bare (110) face of molybdenum, reaction [C4H9S]* + MoF6 → F* + [C4H9S]MoF5* at a full inhibitor layer of butanethiol (bound by BuSH → C4H9S* + ½ H2; 5.9 per nm²), 1.54 nm² supercell, gas pressure 10 Pa by transition-state theory on optB88-vdW//r2SCAN+rVV10 (remark: not checked against measurements; each molecule is taken to wait as the bound ion; from a constrained structure, not a true saddle; the adsorbed precursor is ionized, so this holds only at about one per cell; the product can fall back, so it assumes a further step that takes 1 s; the top may be a constrained point on the way into the layer; with estimated vibrations) -> log10(net TOF / s⁻¹) at 250 °C, without competing reactions -6.5, log10(net TOF / s⁻¹) at 400 °C, without competing reactions -6.5, log10(net TOF / s⁻¹) at 550 °C, without competing reactions -7.5
bare (111) face of copper, reaction HfCp(NMe2)3 → Hf(C5H5)(NMe2)2* + NMe2* (HfCp(NMe2)3 = (cyclopentadienyl)tris(dimethylamido)hafnium) at a full inhibitor layer of butanoic acid (bound by nPrCOOH → C4H7O2* + ½ H2; 6.1 per nm²), less one molecule per cell,, 1.48 nm² supercell, gas pressure 10 Pa by transition-state theory on rev-vdW-DF2//r2SCAN+rVV10 (remark: not checked against measurements; a higher saddle may lie on the way; a surface atom is drawn up, over an unknown barrier; an unconfirmed saddle; the product can fall back, so it assumes a further step that takes 1 s; with estimated vibrations) -> log10(net TOF / s⁻¹) at 150 °C, without competing reactions -48.1, log10(net TOF / s⁻¹) at 250 °C, without competing reactions -42.2, log10(net TOF / s⁻¹) at 350 °C, without competing reactions -38.2
bare NiAl(110), reaction [C4H9S]* + Ru(EtCp)2 → EtCp* + [C4H9S]Ru(EtCp) (Ru(EtCp)2 = bis(ethylcyclopentadienyl)ruthenium) at a full inhibitor layer of butanethiol (bound by BuSH → C4H9S* + ½ H2; 6.5 per nm²), less one molecule per cell,, 0.92 nm² cell, gas at 10 Pa by transition-state theory on r2SCAN+rVV10 (remark: not checked against measurements; a lower path may exist; an inhibitor lifts off the surface, over an unknown barrier; from a constrained structure, not a true saddle; the final products' energy is unknown; the reference layer relaxed to a lower form; with estimated vibrations) -> log10(net TOF / s⁻¹) at 150 °C, without competing reactions -67.5, log10(net TOF / s⁻¹) at 250 °C, without competing reactions -54.7, log10(net TOF / s⁻¹) at 350 °C, without competing reactions -46.0
methylated amorphous SiO$_2$ as a model for SiOCH, with 2.8 Si–CH$_3$ nm⁻² and 1.4 OH nm⁻², reaction O-H* + Mn(iPr-amd)2 → O-Mn(iPr-amd)* + HiPr-amd (Mn(iPr-amd)2 = bis(N,N'-diisopropylacetamidinato)manganese) at a full inhibitor layer of (dimethylamino)trimethylsilane (bound by SiMe3(NMe2) + H* → SiC3H9* + C2H7N; 0.7 per nm²), 1.45 nm² supercell, gas pressure 10 Pa by transition-state theory on HSE06-D3(BJ)//r2SCAN+rVV10 (remark: not checked against measurements; from a constrained structure, not a true saddle; one patch of a glass that a learned potential made; the product can fall back, so it assumes a further step that takes 1 s; the slab may have a lower form; with estimated vibrations) -> log10(net TOF / s⁻¹) at 150 °C, without competing reactions 0.8, log10(net TOF / s⁻¹) at 250 °C, without competing reactions 0.1, log10(net TOF / s⁻¹) at 350 °C, without competing reactions -0.8
a-HfO$_2$ (6.7 OH/nm²), reaction HfCl4 → HfCl3* + Cl* at a full inhibitor layer of 1,2,4-triazole (bound by triazole + OH* → C2H2N3* + H2O; 4.2 per nm²), 1.19 nm² supercell, gas pressure 10 Pa by transition-state theory on optB88-vdW//r2SCAN+rVV10 (remark: not checked against measurements; one patch of a glass that a learned potential made; the product can fall back, so it assumes a further step that takes 1 s; with estimated vibrations) -> log10(net TOF / s⁻¹) at 150 °C, without competing reactions -16.7, log10(net TOF / s⁻¹) at 250 °C, without competing reactions -13.8, log10(net TOF / s⁻¹) at 350 °C, without competing reactions -13.6
a-Al$_2$O$_3$ (7.2 OH/nm²), reaction O-[C4H12NSi]* + MoO2(acac)2 → O-MoO(acac)2(O[C4H12NSi])* (MoO2(acac)2 = bis(acetylacetonato)dioxomolybdenum) at a full inhibitor layer of bis(dimethylamino)dimethylsilane (bound by SiMe2(NMe2)2 + H* → SiC4H12N* + C2H7N; 1.8 per nm²), 1.11 nm² supercell, gas pressure 10 Pa by transition-state theory on ωB97M-V//r2SCAN+rVV10 (remark: not checked against measurements; crowded by its periodic images; one patch of a glass that a learned potential made; the slab has a lower form; with estimated vibrations) -> log10(net TOF / s⁻¹) at 150 °C, without competing reactions -29.0, log10(net TOF / s⁻¹) at 250 °C, without competing reactions -24.4, log10(net TOF / s⁻¹) at 350 °C, without competing reactions -21.2
Si(100)-(2×1), with one H on each dimer atom, carrying the product of Ru(dmbd)(CO)3 → Ru(dmbd)(CO)2* + CO, reaction Ru(dmbd)(CO)2* + H2 → Ru(dmbd)(CO)(H2)* + CO, 1.18 nm² supercell, gas pressure 10 Pa by transition-state theory on rev-vdW-DF2//r2SCAN+rVV10 (remark: not checked against measurements; other bonds change too) -> log10(net TOF / s⁻¹) at 150 °C, without competing reactions -18.7, log10(net TOF / s⁻¹) at 250 °C, without competing reactions -14.3, log10(net TOF / s⁻¹) at 350 °C, without competing reactions -11.3, log10(net TOF / s⁻¹) at 450 °C, without competing reactions -9.1
clean (100) surface of TiN, reaction MoO2(acac)2 → MoO2(acac)* + acac* (MoO2(acac)2 = bis(acetylacetonato)dioxomolybdenum), 1.78 nm² supercell, gas pressure 10 Pa by transition-state theory on optB88-vdW//r2SCAN+rVV10 (remark: r2SCAN+rVV10 missed its lab check on sticking probabilities; a higher saddle may lie on the way; crowded by its periodic images; the adsorbed molecule has a nearly broken bond; the product can fall back, so it assumes a further step that takes 1 s; the saddle may be that of another motion) -> log10(net TOF / s⁻¹) at 150 °C, without competing reactions -5.5, log10(net TOF / s⁻¹) at 250 °C, without competing reactions -4.4, log10(net TOF / s⁻¹) at 350 °C, without competing reactions -3.6, log10(net TOF / s⁻¹) at 450 °C, without competing reactions -3.0